aqueous-phase [MoO<sub>2</sub>(C<sub>2</sub>H<sub>4</sub>NO<sub>2</sub>)(OH)(H<sub>2</sub>O)] (distorted octahedral, singlet, ligand bound by 1 O on N and 1 carbonyl O, protonated at amide N; ligand, in any protonation state: acetohydroxamate) was studied in ωB97M-V/SMD//B3LYP-D4 with no outer waters, where its intrinsic atomic orbital charge on Mo equals 1.86 e, its intrinsic atomic orbital charge on the acetohydroxamate ligand equals -0.33 e, its mean intrinsic atomic orbital charge per oxo ligand equals -0.62 e, its intrinsic atomic orbital charge on the hydroxide ligand equals -0.39 e, its intrinsic atomic orbital charge on the water ligand equals 0.10 e and its intrinsic atomic orbital charge on the most positive H equals 0.426 e.

Within binary-encounter-Bethe (BEB) theory on Hartree-Fock orbitals with an ωB97M-V threshold, gaseous MgH(NEtMe) (name: (ethylmethylamido)hydridomagnesium) (remark: not checked against measurements) is found to have a total electron-impact ionization cross section at 50 eV of 13.5 Å², a total electron-impact ionization cross section at 70 eV of 14.0 Å², a total electron-impact ionization cross section at 100 eV of 13.4 Å², a total electron-impact ionization cross section at 200 eV of 10.4 Å², a total electron-impact ionization cross section at 500 eV of 5.97 Å² and a total electron-impact ionization cross section at 1000 eV of 3.59 Å².

Within rev-vdW-DF2, the band of the symmetric Hf-Cl stretch of Cl bonded to Hf (one mode per cell) at the reacting site after the step Si-H* + HfCl4 → Si-HfCl3* + HCl on Si(111), with one H on each top Si atom (1.2 nm² cell) (remark: not checked against measurements; the product may have lower forms) is found to have an infrared intensity (per cell, field normal to the surface) of 11 km/mol.

substitutional N on the O site in amorphous Ga-Zn-O (Ga:Zn = 1:1) (charge -1, as a nitride ion, with N bonded to Ga at 1.89 Å, Zn at 1.93 Å, Ga at 1.95 Å, Zn at 2.02 Å) was studied in r2SCAN (remark: a learned potential made the glass), where its highest harmonic wavenumber of the defect's atoms, with the host held equals 684 cm-1 and its Bader charge of that N equals -1.61 e.

the reaction tmeda* → CH3N(CH2)CH2CH2N(CH3)CH3* + H* on Si-terminated CoSi2(111) (tmeda: tetramethylethylenediamine) was studied in RPBE//rev-vdW-DF2, where its activation barrier from the adsorbed reactant equals 1.37 eV and its energy of the transition state relative to the gas-phase reactant equals 1.42 eV.

F⁻-assisted hydrolysis of the Si–O bond in Si(OH)<sub>2</sub>F-OSiH<sub>3</sub> (SiO<sub>2</sub> cluster model) in aqueous solution (3 additional explicit H₂O, etchant at 1 mol L⁻¹, associative reaction path) was studied in ωB97M-V/C-PCM//B3LYP-D4 (remark: this method missed its lab check; in ωB97M-V/SMD it lies below a neighboring minimum, so is no barrier from that side; the vibrations don't confirm a saddle), where its Gibbs energy of the second transition state relative to the separated reactants (H transfer, 25 °C) equals 34.3 kJ/mol.

Within PBEsol Born charges, the cell's unreacted O-H bonds (3, held in place) around the step O-HfCl3* + N2H4 → O-HfCl2(NHNH2)* + HCl (earlier: HfCl4 binds at O-H and loses Cl as HCl) on α-cristobalite SiO2(101) with 4.9 single silanols per nm² (1.6 nm² cell) (remark: not checked against measurements; the product may have lower forms; rough, from few k-points) is found to have a summed infrared intensity of their stretches (after the step, field normal to the surface) of 31 km/mol.

Within RPBE, AlZr<sub>2</sub> in I4/mcm (remark: not checked against measurements) is found to have an electron-phonon coupling constant λ of 0.578, a transport electron-phonon coupling constant λ_tr (along a) of 0.561, a transport electron-phonon coupling constant λ_tr (along c) of 0.620 and a logarithmic average phonon energy ω_log of 13.7 meV.